Simulation summary

| compound | case | method | remark | result |
|---|---|---|---|---|
| glassy Ga$_{0.29}$Ge$_{0.38}$Se$_{0.33}$ | - | r2SCAN+rVV10 | a learned potential made the glass | electronic dielectric constant 13.9; static relative permittivity 19.5 |
| glassy O$_{0.6}$La$_{0.2}$Al$_{0.2}$ | copper interstitial ($\mathrm{Cu_{i}}$) | hybrid DFT (HSE06) | this method missed its lab check; a learned potential made the glass | standard deviation of the site distribution of vertical levels for the +3 to +2 transition, referenced to the valence band top 0.08 eV; standard deviation of the site distribution of vertical levels for the +2 to +1 transition, referenced to the valence band top 0.46 eV; standard deviation of the site distribution of vertical levels for the +1 to +2 transition, referenced to the valence band top 0.15 eV; standard deviation of the site distribution of vertical levels for the 0 to +1 transition, referenced to the valence band top 0.29 eV; standard deviation of the site distribution of vertical levels for the 0 to -1 transition, referenced to the valence band top 0.20 eV; standard deviation of the site distribution of vertical levels for the -1 to 0 transition, referenced to the valence band top 0.60 eV |
| amorphous Sn48Zn34In18 oxide | - | r2SCAN with HSE06's shift | a learned potential made the glass | n(633 nm) 2.078 |
| amorphous Ge50Si14Se36 | - | r2SCAN+rVV10 | a learned potential made the glass; this method failed its lab check; its conductivities tend to be low | 600 K thermal conductivity by the Allen-Feldman (AF) method 0.242 W/mK |
| amorphous Ge40As22Se38 | - | r2SCAN+rVV10 | a learned potential made the glass; this method failed its lab check; its conductivities tend to be low | 100 K thermal conductivity by the Allen-Feldman (AF) method 0.177 W/mK; 150 K thermal conductivity by the Allen-Feldman (AF) method 0.191 W/mK; 200 K thermal conductivity by the Allen-Feldman (AF) method 0.196 W/mK; 250 K thermal conductivity by the Allen-Feldman (AF) method 0.199 W/mK; 400 K thermal conductivity by the Allen-Feldman (AF) method 0.203 W/mK; 500 K thermal conductivity by the Allen-Feldman (AF) method 0.203 W/mK |
| glassy Hf$_{0.51}$Ta$_{0.49}$O$_{2.245}$ | - | r2SCAN+rVV10 | a learned potential made the glass | glass-limit thermal conductivity at 300 K from Cahill's formula 0.84 W/mK; high-temperature k$_{min}$ from the Cahill model 0.92 W/mK; longitudinal elastic wave speed 4.41 km s⁻¹; shear-wave velocity V$_{S}$ 2.31 km s⁻¹ |
| glassy SiAlO$_{x}$N$_{y}$ (Si:Al = 65:35, O:N = 47:53) | - | r2SCAN+rVV10 | a learned potential made the glass; this method failed its lab check; its conductivities tend to be low | 600 K thermal conductivity by the Allen-Feldman (AF) method 1.55 W/mK |
| glassy Ge$_{0.32}$Si$_{0.33}$S$_{0.35}$ | - | r2SCAN with HSE06's shift | a learned potential made the glass; this method failed a lab check: Tauc gap, between like materials | calculated Tauc optical gap 1.113 eV |
| amorphous In40Sn31Si29 oxide | - | DFT (r2SCAN) | a learned potential made the glass | static relative permittivity 11.381 |
| amorphous C51Si31H18 at 2.512 g/cm³ | - | r2SCAN+rVV10 | a learned potential made the glass; this method failed its lab check; its conductivities tend to be low | 100 K thermal conductivity by the Allen-Feldman (AF) method 0.424 W/mK; 150 K thermal conductivity by the Allen-Feldman (AF) method 0.675 W/mK; 200 K thermal conductivity by the Allen-Feldman (AF) method 0.858 W/mK; 250 K thermal conductivity by the Allen-Feldman (AF) method 0.987 W/mK; 400 K thermal conductivity by the Allen-Feldman (AF) method 1.19 W/mK; 500 K thermal conductivity by the Allen-Feldman (AF) method 1.26 W/mK |
| amorphous As17Ge14Se69 | - | DFT (r2SCAN) | a learned potential made the glass | static relative permittivity 8.550 |
| glassy Si$_{0.73}$La$_{0.27}$O$_{1.865}$ | - | DFT (r2SCAN) | a learned potential made the glass | static relative permittivity 8.847 |